yttrium bismuth sulfide Y4BiS2 (Cmcm), (012) slab | r2SCAN+rVV10 | surface energy 1.08 J/m2
aluminum fluoride AlF3 (P4/nmm), (100) slab | r2SCAN | surface energy 1.06 J/m2